{"compound": "MnP-type nickel monosilicide", "space_group": "Pnma", "system": "-1% uniaxial deformation along [010]", "method": "PBEsol", "longest Ni bond length in the first coordination shell [angstrom]": 2.673, "mean lateral strain ε_lat [%]": 0.425}
{"compound": "PtNiSi₂", "space_group": "Pmn2₁", "system": "-1.6% (100) biaxial strain", "method": "PBE", "longest Ni bond length in the first coordination shell [angstrom]": 2.819, "relative change in the (100) interplanar spacing [%]": 1.797}
{"compound": "CoNiCu₂", "space_group": "Imm2", "system": "+3% uniaxial deformation along [001]", "method": "PBEsol", "longest Ni bond length in the first coordination shell [angstrom]": 2.521, "mean lateral strain ε_lat [%]": -0.932}
{"compound": "La₂NiO₄", "space_group": "Fmmm", "method": "PBEsol", "longest Ni bond length in the first coordination shell [angstrom]": 1.913}
{"compound": "Mn₇FeNi₈", "space_group": "Fmmm", "system": "+0.5% uniaxial deformation along [100]", "method": "PBE", "longest Ni bond length in the first coordination shell [angstrom]": 3.072, "mean lateral strain ε_lat [%]": -0.233}